the aqueous equilibrium [As(H2PO4)(OH)2] + H3PO4 ⇌ [As(H2PO4)2(OH)] + H2O, ligand, in any protonation state: phosphate / ωB97M-V/SMD//B3LYP-D4 with no outer waters (remark: not checked against measurements, and ωB97M-V/SMD's mean absolute error on binding constants is 9.3 log units) / base-10 logarithm of the equilibrium constant at 25 °C: 0.5 / standard reaction Gibbs energy at 25 °C: -2.9 kJ mol⁻¹
pristine monoclinic HfO₂(001), etch step SF4(g) → F (on 1 Hf) + F (on 2 Hf) + SF2 (on 1 O), with the surface's Hf-O parted (SF4 breaking its S-F bond), 1.06 nm² surface cell / r2SCAN+rVV10 (remark: not checked against measurements; the surface is metastable, as it has a lower form) / ΔE from the separated reactants to the product: -4.96 eV
aqueous cleavage of the Si-Si bond of SiH(OSiH3)2-SiH3 (a cluster model of silicon's native oxide) by OH⁻ with N(CH3)4⁺, extra explicit H2O: 3, etchant: 1 mol/L, preassociated, mechanism: associative / ωB97M-V/C-PCM//B3LYP-D4 (remark: this method missed its lab check) / relative Gibbs energy of the post-reaction complex (25 °C, separated reactants as zero): -136.6 kJ mol⁻¹
amorphous indium-gallium oxide (1:2 In:Ga), O atom (bonded to 3 Ga; 2.86 Å from the defect) at an O vacancy holding two H (charge 0; as two H on metals; the missing O was bonded to 3 Ga; nearest metals Ga at 1.9 Å, Ga at 2.3 Å, Ga at 2.7 Å, Ga at 3.0 Å and Ga at 3.3 Å) / HSE06 on r2SCAN geometries (remark: such values missed their lab check; a learned potential made the glass; includes a lasting rearrangement of the glass) / nuclear quadrupole coupling constant C_Q of ¹⁷O: 5.31 MHz
reaction Ni(EtCp)2* → Ni(cyclo[C(CHCH3)CHCHCHCH])(EtCp)* + H* on Ni/Si-terminated NiSi(111) precovered with 7.8 Ni per nm², surface cell area 1.54 nm² / RPBE//rev-vdW-DF2 (remark: an adsorbate's ring lies on the surface, and has nearly left its metal) / E_a from the adsorbed reactant: 0.46 eV
a free-standing (100) film of 6 cation layers cut from polar orthorhombic (Pca21) HfO2, polar axis c, 1×2 cell, bare, doped with 1 Al for Hf and 1 F for O per 51 Å² cell, dopants in the second cation layer / one-shot HSE06 on r2SCAN+rVV10 orbitals and geometries (remark: not checked against measurements; includes a lasting rearrangement of the host) / incorporation energy per incorporated Al, from α-Al2O3 plus HF, with m-HfO₂ and H₂O as by-products: -0.666 eV per Al
carborundum (SiC) in P6₃mc, hexagonal, Si substituting for C at the Si-core 90° basal Shockley partial dislocation, 4H polytype, Burgers vector 1/3⟨1-100⟩, line along ⟨11-20⟩, glide plane (0001), core structure: glide set, with the double-period reconstruction, one defect per 12.3 Å of line / HSE06 on r2SCAN geometries (remark: the same calculation in r2SCAN missed its lab check in Si) / dislocation binding energy of the defect with charge 0, positive if attractive: 2.36 eV / dislocation binding energy of the defect with charge +1, positive if attractive: 2.72 eV
gallium(III) arsenide (GaAs), Nb_{Ga} defect, 1 × 10²⁰ cm⁻³ defects in the +1 charge state, 1 unpaired electron each, excluding scattering by free carriers / r2SCAN + T-matrix and Boltzmann transport (remark: this method missed its lab check on dopants that give free carriers; leaves out scattering by the defect's spin or reorientation; sensitive to a small gap between the defect's levels) / phonon thermal conductivity at 300 K with the defect's mass mismatch but unchanged force constants: 40.3 W m⁻¹ K⁻¹
ordered Hf₀.₅Zr₀.₅O₂ in Pc, monoclinic, La_{Hf}-Al_{Zr} associate, polar orthorhombic phase, Hf and Zr in alternate (001) planes, charge -1, spin 1/2, about C1 symmetry, nucleus: O with 2 Hf at 2.04 to 2.14 Å and 1 Zr at 2.16 Å, 4.6 Å from the atom with the most spin / r2SCAN on HSE06 geometries (remark: this charge is never the stable one) / quadrupolar coupling constant χ of oxygen-17: 1.30 MHz / spin density integrated over the atom's Voronoi cell: 0.036 electrons
reaction Ti(N(CH3)2)3(Cp)* → Ti(N(CH3)2)2(Cp)* + N(CH3)2* on Si-terminated TiSi(210) (axes b < c < a) / rev-vdW-DF2 (remark: this method missed its lab check) / E_a from the adsorbed reactant: 0.62 eV / transition-state energy relative to the gas-phase reactant: -0.56 eV
dimerized Ge(100)-(2×1) with one terminal Ge-H bond per dimer atom, etch step (*Ge)2(*GeH)GeH + N2O(g) → (*Ge)2GeH-O-*GeH + N2(g) (N2O inserting O into the Ge-Ge dimer bond), 1.28 nm² surface cell / HSE06-D3(BJ)//r2SCAN+rVV10 with a ωB97M-V cluster correction (remark: r2SCAN+rVV10 missed its lab check on barriers; a lower path may exist) / E_a (from the adsorbed state): 2.04 eV / transition-state energy relative to the separated reactants: 1.89 eV / activation energy of the reverse reaction starting from the adsorbed products: 5.47 eV / overall activation energy (maximum energy rise from any state to any later state, desorption included): 2.04 eV
amorphous In-Ga oxide (In:Ga = 1:5), O atom (bonded to 1 In and 2 Ga; 3.95 Å from the defect) at an O vacancy (charge +2; the missing O was bonded to 1 In and 2 Ga; nearest metals Ga at 2.4 Å, Ga at 2.6 Å, In at 2.6 Å, In at 3.0 Å and Ga at 3.1 Å) / DFT-r2SCAN (remark: not checked against measurements; a learned potential made the glass; includes a lasting rearrangement of the glass; without the cell's charged background, about 0.2 eV higher per unit of positive charge; with the core hole its sign may differ) / initial-state O 1s core-level binding energy shift relative to the O average in the defect-free film: -0.05 eV / initial-state O 1s core-level shift (CLS) from the same atom's binding energy in the pristine structure: -0.69 eV
Ir(acac)3 adsorbed on Ir(211) precovered with 2.2 Si per nm², 1.82 nm² cell, acac: acetylacetonate / rev-vdW-DF2 (remark: this method missed its lab check on clean surfaces) / adsorption energy ΔE_ads (exothermic negative): -2.91 eV / adsorption energy penalty vs. the clean surface (positive = weaker binding): 0.31 eV
adsorbate-free Ti(0001), N atom (in C4H10NSi; bonded to 2 C and Si) of reacted SiMe2(NMe2)2 (split into C4H10NSi (on Ti), 2 × H (on Ti) and C2H6N (on Ti)), areal coverage of 0.84 per square nanometer / r2SCAN ΔSCF on r2SCAN+rVV10 geometries (remark: not checked against measurements; other products may be lower; the hole is probably overscreened in this small cell) / work-function-corrected N 1s BE shift (adsorbate-free surface Φ added) relative to N bonded to 2 C and Si in gas-phase Me2Si(NMe2)2: -0.22 eV / final-state (screening) part of the N 1s shift (relative to N bonded to 2 C and Si in gaseous SiMe2(NMe2)2, after adding the adsorbate-free surface's work function): -2.02 eV
amorphous form of In₂O₃, In atom (bonded to 5 O; to 6 O without the defect; 2.57 Å from the defect) at an O vacancy (charge +2; the missing O was bonded to 4 In; nearest metals In at 2.1 Å, In at 2.1 Å, In at 2.6 Å, In at 3.0 Å and In at 3.5 Å) / DFT-r2SCAN (remark: not checked against measurements; a learned potential made the glass; without the cell's charged background, about 0.2 eV higher per unit of positive charge; with the core hole its sign may differ) / initial-state In 1s core-level binding energy shift relative to the In average in the defect-free film: 0.50 eV / initial-state In 1s core-level shift (CLS) from the same atom's binding energy in the pristine structure: 0.25 eV
Cu diffusion along the coincidence interface of Ru(0001) with TiN(001), 16:11 surface unit cells, twist angle 4.3°, in-plane strain in TiN of 3.1% and -0.2% / RPBE (remark: the same calculation in r2SCAN missed its lab check; an idealized interface) / E_m(Cu_Ru–V_Ru) along [21̄1̄0]: 2.62 eV / E_m(Cu_Ru–V_Ru) along [011̄0]: 2.62 eV
RuCl2(CO)3 adsorbed on Ru(0001) precovered with 7.9 CO per nm², 1.02 nm² cell / rev-vdW-DF2 (remark: this method missed its lab check on clean surfaces; an adsorbed state may be short-lived; it may split as it lands) / adsorption energy penalty vs. the clean surface (positive = weaker binding): 2.16 eV
vapor-phase conversion of Pt(CH₃)₂(CO) and N₂O to PtO(CH₃)₂(CO) and N₂ via oxygen transfer / PBE0-D3(BJ)//ωB97X-D3(BJ) (remark: the same calculation in ωB97M-V missed its lab check on activation energies; a lower saddle may exist; a far lower saddle may exist) / enthalpy of activation at 298 K (singlet pathway, from separated reactants): 152.4 kJ mol⁻¹
decomposition of surface-bound CH₃CH₂I to surface-bound C₂H₅ and I on Rh(111) with 3.0 coadsorbed CH₂CHCH₂ per nm², surface cell area 1.01 nm² / harmonic transition-state theory on RPBE//rev-vdW-DF2 / common logarithm of the rate constant of the back reaction in s⁻¹ per site, at 300 °C and unit coverages: -1.7
Zr at the Cu(111)/C-terminated 3C-SiC(1̄1̄1̄) coincidence interface, 1 solute per 0.72 nm², 13:9 surface unit cell match, twist angle 13.9°, SiC strain -1.4% and -1.4% / RPBE (remark: the same calculation in r2SCAN missed its lab check; an idealized interface, with no sites tried inside the SiC; includes a transfer of charge that parted faces wouldn't have) / change in ideal work of separation per segregant atom, Rice-Wang thermodynamic model, segregant on the SiC fracture surface (negative if embrittling): -1.19 eV
aq. reaction yielding CH₄ + Si(OH)₂(OSiH₃)(OP(O)(OH)₂) from Si(OH)₂(CH₃)(OSiH₃) + H₃PO₄, in pure water, 1 M undissociated molecules, continuum solvation only / PBE0-D3(BJ)/SMD//B3LYP-D4 (remark: checked against only a few measurements) / ΔG at 25 °C: -86.6 kJ mol⁻¹
ordered Ga₀.₇₅Al₀.₂₅P in P4̄3m, cubic, Ta_{Ga} defect, alloy with an ordered atomic arrangement / DFT-HSE06 / ZPL energy for electron capture by the +1 charge state: 1.28 eV / lattice relaxation energy for electron capture by the +1 charge state: 0.13 eV / mean phonon energy E_ph for capture of an electron by the +1 charge state: 40 meV / lower bound on the Huang–Rhys factor S for electron capture in charge state +1: 3.1 / classical electron capture barrier ΔE_b (initial charge +1): 2.65 eV / emission peak energy for radiative electron capture in charge state +1: 1.15 eV
fourth intermediate in the aqueous cleavage of the Si-N bond of Si(NH2)2-NH in the ring Si(NH2)2NH(SiH2NH) (a cluster model of silicon nitride) by water (helped by H3PO4), 3 further explicit waters, etchant at 1 mol/L, associative path; at this point: adduct / ωB97M-V/SMD//B3LYP-D4 / WBI(Si–N_leaving): 0.81 / IAO atomic charge on the departing N atom: -1.18 e / Wiberg bond order of the new Si–O bond: 0.81
[Co(C₇H₄O₃)(H₂O)₄](aq), octahedral, quartet, ligand bound by 1 carboxyl O and 1 phenolic O; ligand, in any protonation state: salicylate / ωB97M-V/SMD//B3LYP-D4 with no outer waters / Co IAO atomic charge: 1.40 e / intrinsic atomic orbital charge on the salicylate ligand: -1.70 e / average intrinsic atomic orbital (IAO) charge per coordinated water molecule: 0.08 e / IAO charge on the most positive H: 0.431 e / spin population on Co: 2.77